Computed values

[CCSD(T)//PBE0-D3(BJ)] gas-phase reaction Cu(NMe2) → Cu + NMe2 (remark: not checked against measurements; the program warned about an electronic state): bond dissociation enthalpy at 298 K = 206.6 kJ mol⁻¹
[r2SCAN] monoclinic HfO2 (P21/c, no. 14), pair made of a Nb atom occupying a Hf lattice site and an Al atom occupying a Hf lattice site (Nb_{Hf}–Al_{Hf}), defect charge of 0 (remark: such values missed their lab check): initial-state O 1s core-level shift (CLS, binding-energy scale) from pristine bulk for one atom in the shell 2.9 Å from the defect center, higher in value of the shell's 2 site classes = -0.09 eV, O 1s binding energy shift from the defect-free crystal in the initial-state approximation, for one atom 3.1 Å from the defect centre (lower value of 2 site types at this distance) = -0.23 eV, initial-state O 1s core-level shift (CLS, binding-energy scale) from pristine bulk for one atom in the shell 3.1 Å from the defect center, higher in value of the shell's 2 site classes = 0.43 eV, defect-induced change in the 1s binding energy of one oxygen atom 3.2 Å from the center of the defect (initial-state model, relative to the perfect crystal) = 0.15 eV, defect-induced change in the 1s binding energy of one oxygen atom 3.7 Å from the center of the defect (initial-state model, relative to the perfect crystal) = -0.19 eV, defect-induced change in the 1s binding energy of one oxygen atom 3.8 Å from the center of the defect (initial-state model, relative to the perfect crystal) = 0.21 eV
[r2SCAN] wurtzite GaN (P63mc, no. 186), Al atom occupying a Ga lattice site (Al_{Ga}), charge 0, C3v symmetry, atom: the defect's Al, with 4 N as neighbours: on-site force constant along the stiffest axis (all other atoms fixed) = 21.8 eV/Å², on-site IFC (intermediate axis, other atoms fixed) = 21.7 eV/Å², lowest eigenvalue of the single-atom Hessian (all other atoms frozen) = 20.4 eV/Å²
[HSE06] bixbyite O3Sc2, interstitial K atom (K_{i}), in the lowest-energy configuration along its migration path (remark: a rival form or path lies close; not checked against measurements): lowest principal value of the defect elastic dipole, q = +1, Fermi energy at the valence-band maximum (expansion positive) = 18.8 eV, middle principal elastic dipole moment at charge +1, Fermi level at VBM (sign convention: positive expands the crystal) = 18.8 eV, largest eigenvalue of the defect force-dipole tensor at charge +1, with the Fermi level at the valence band edge (positive when the defect expands the lattice) = 19.4 eV
[r2SCAN+rVV10 on rescaled rev-vdW-DF2 geometries] interstitial H atom beneath the Rh(100) surface, least strongly bound atom of the H adlayer (10.4 nm⁻², 6 per cell), lowest-energy site at a depth of up to 2.15 Å, other adatoms remaining on the surface (remark: the same calculation in rev-vdW-DF2 missed its lab check on pure metals): ΔE relative to on-surface H = 0.94 eV
[r2SCAN on r2SCAN+rVV10 geometries] pristine TiN (100) facet, C atom (in C2H5Zn; bonded to 2 H, C and Zn) of the adsorbed product of the step ZnEt2 → ZnEt* + Et*, adsorbed at an areal density of 0.86/nm² (remark: the product may have lower forms): initial-state Bader charge of C (no core hole) = -0.37 e, C Bader charge (core-hole state, incl. hole charge) = -1.13 e, adsorbate Bader electron gain in the core-hole state (overstates charge transfer) = 0.62
[HSE06 ΔSCF on r2SCAN geometries] GaInO4Zn (P2/m, no. 10), Sb atom occupying a Ga lattice site (Sb_{Ga}), Ga and Zn ordered in rows, charge 0, atom: O with 2 Ga at 1.84 to 2.39 Å and 2 Zn at 1.94 to 1.96 Å, 4.1 Å from the defect (remark: such values missed their lab check): O 1s core-level shift relative to the same site in the perfect crystal = -0.44 eV, ΔEB(O 1s) relative to the perfect-crystal O site average = -0.37 eV
[HSE06] ordered Hf0.5Zr0.5O2 (Pc, no. 7), pair made of an Y atom occupying a Zr lattice site and a F atom occupying an O lattice site (Y_{Zr}–F_{O}), polar orthorhombic phase, Hf and Zr in alternate (001) planes, charge +1, spin 1/2, on the O site with 1 Hf and 2 Zr at a mean 2.11 Å, about C1 symmetry, nucleus: O with 2 Hf at 2.12 to 2.17 Å, 1 Y at 2.37 Å and 1 O at 2.39 Å, with the most spin (remark: a lower, rearranged state exists): a_iso(¹⁷O) = -50.7 MHz, anisotropic ¹⁷O hyperfine coupling constant b (A∥ = a + 2b) = -104 MHz, e²qQ/h for ¹⁷O = -11.4 MHz, η_EFG = 0.13, N↑ − N↓ in the atom's Voronoi cell = 0.673 electrons, PAW-sphere s spin population of the atom = 0.011 electrons
[ωB97M-V//ωB97X-D3(BJ)] reactant complex (RC) of the protolysis ScBr3(g) + PH3(g) → Sc(PH2)Br2(g) + HBr(g), 2S+1 = 1 (remark: not checked against measurements): relative enthalpy at 298 K (vs. separated reactants) = -88.9 kJ mol⁻¹
[TASK] an O vacancy with added NH near the interface of amorphous HfO2 on amorphous In2O3, 2.4 Å into the amorphous In2O3 from interface 1 (remark: one site in one model; the glass itself may hold the carrier; the passivant doesn't stay bonded at the defect; includes a wider rearrangement of the stack; the same calculation in HSE06 missed its lab check): (+3/+2) charge transition level above the VBM of amorphous In2O3 = 0.58 eV, (+2/0) charge transition level above the VBM of amorphous In2O3 = 1.12 eV
[HSE06 + transition-state theory with r2SCAN prefactors] oxygen vacancy in amorphous mixed In–Ga oxide, metal ratio In:Ga = 1:5, S7 (180-atom structural model) (remark: a learned potential made the glass; not checked against measurements): log₁₀(D / cm² s⁻¹) at 100 °C for EF = E_CBM, including trapping at q = 0 = -19.4, log₁₀(D / cm² s⁻¹) at 200 °C for EF = E_CBM, including trapping at q = 0 = -15.8
[r2SCAN+rVV10] unpassivated RuO2(110) surface, reaction N2H4 → NHNH2* + H* (dissociative adsorption), 1.18 nm² surface cell (remark: r2SCAN+rVV10's magnetism here may be an artefact): R(H-N) in the transition-state geometry, bond broken = 1.32 angstrom, lower bound on ν_imag at the transition state = 1219 cm-1
[optB88-vdW//rev-vdW-DF2] (CH3)2NNH2* → N(CH3)2* + NH2* step on acac-precovered Ir(111) (3.1 acac nm⁻²), 1.61 nm² cell, acac: acetylacetonate (remark: the same calculation in rev-vdW-DF2 missed its lab check on clean surfaces' barriers; the layer has a lower arrangement that the search missed; the layer rearranges into a higher form than its reference, and a lower one may exist; the search may have missed a lower arrangement of the layer): intrinsic activation energy of the surface step, from the adsorbed reactant = 0.42 eV
[TASK on r2SCAN+rVV10 geometries] a shorted capacitor of tetragonal (P4mm) PbZr0.5Ti0.5O3 (001) between Rh(001) electrodes, 16 cation planes thick, ending in (Zr,Ti)O2 below and PbO above, ordered alloy, fcc Rh strained to fit the film, single domain, polarized away from the top interface (remark: the same calculation in HSE06 missed its lab check; the electrode is strained by up to 6.0%; an interface reacted): electron SBH at the interface on the tail side of the polarization vector = 1.38 eV, electron barrier height for polarization directed toward the interface = 0.93 eV, hole barrier Φh at the interface with negative bound polarization charge = 2.02 eV, hole barrier Φh at the interface with positive bound polarization charge = 2.48 eV
[r2SCAN] amorphous indium zinc oxide with an atomic In:Zn ratio of 5:1, Zn atom (bonded to 5 O at 2.00 to 2.32 Å), quenched sample no. 7, free of defects (remark: such values missed their lab check; a learned potential made the glass): ⁶⁷Zn C_Q = 24.5 MHz, quadrupolar asymmetry = 0.53
[optB86b-vdW on r2SCAN geometries] AlNTi2 (P63/mmc, no. 194), vacancy-mediated migration of Os, replacing aluminum, with an aluminum-site vacancy as its partner (remark: not checked against measurements; activation energies built on it missed their lab check): migration barrier within the (001) plane = 0.98 eV, maximum saddle-point energy of the dopant-moving jumps, with the lowest dopant–vacancy pair as zero = 0.98 eV